Calculated properties

a short-circuited TiN(111)/Hf$_{0.5}$Zr$_{0.5}$O$_{2}$(001)/TiN(111) capacitor with a polar Pca2_1 film and Ti-terminated electrodes (8 cation planes thick, ordered alloy, rock-salt TiN strained to fit the film, abrupt single-domain model, polarization counted from cubic fluorite, with 1/2 O added and 1/2 H added for each outermost cation at its top interface, polarized toward the top interface) was studied in r2SCAN+rVV10 (remark: not checked against measurements), where its out-of-plane zero-field polarization of the structure in the film's middle (counted from cubic fluorite) equals 55.1 μC/cm², its electric displacement field in the film's middle equals 55.2 μC/cm², its out-of-plane strain in the film's middle (relative to the bulk at the same in-plane lattice) equals -0.1 % and its mean out-of-plane polar cation-anion offset in the bulk equals 0.29 Å.